OFR2 gives orthorhombic Ti2Rh4SiGe [Cmmm] (remark: doubtful: the cell and its end members may not have kept one structure) an energy of mixing ΔE_mix (reference states: TiRh2Si and TiRh2Ge, both in space group I4/mmm) of 1.659 meV atom⁻¹.